DFT results

polar orthorhombic (Pca21) HfO2 with Y on 6.25% of the cation sites and compensating vacancies on 1.56% of the O sites ((001) film at 0% biaxial strain, one quasi-random Hf30Y2O63 cell) was studied in r2SCAN+rVV10, where its unit-cell volume per cation site equals 33.49 Å3, its d_polar, anion average, referenced to fluorite sites equals 0.272 Å and its mean in-plane stress (tensile positive) equals 0.1 GPa.
Within r2SCAN+rVV10, O-deficient, Ca-doped monoclinic HfO2 (P21/c), 3.12% of cation sites holding Ca and 1.56% of O sites empty for charge neutrality (coherent with the (111) plane of the polar phase at +2% biaxial strain, in its own most stable orientation, one SQS supercell (Hf31CaO63)) is found to have a unit-cell volume per cation site of 33.33 Å3 and a mean in-plane stress (tensile positive) of -2.4 GPa.